{"compound": "silanol-terminated SiO2(101) in the α-cristobalite structure, αOH = 4.9 OH/nm² (single silanols only)", "system": "reaction O-Sn(NMe2)3* + H → O-Sn(NMe2)2* + HNMe2 (ligand's removal by a hydrogen atom; following O-H* + Sn(NMe2)4 → O-Sn(NMe2)3* + HNMe2; the grafted Sn is bonded to one O of the surface), 1.63 nm² surface cell", "method": "HSE06-D3(BJ)//r2SCAN+rVV10 with a ωB97M-V cluster correction", "remark": "not checked against measurements; a barrierless path may exist; a lower path may exist", "TS energy vs. separated reactants [eV]": 0.15, "reverse barrier height with respect to the products in their adsorbed state [eV]": 2.62}